With DD-PBE0 on HSE06 geometries, we obtain for In on Si's site next to interstitial Fe in diamond cubic Si (Fd-3m) (charge +1, spin 2, about Cs symmetry, nucleus: Si with 4 Si at 2.36 to 2.41 Å and 1 Fe at 2.83 Å, 2.83 Å from the atom with the most spin) (remark: the isotropic part lacks core polarization) a Si-29 contact hyperfine constant of -4.98 MHz and a ²⁹Si anisotropic hyperfine parameter b (with A∥ = a + 2b) of 0.48 MHz.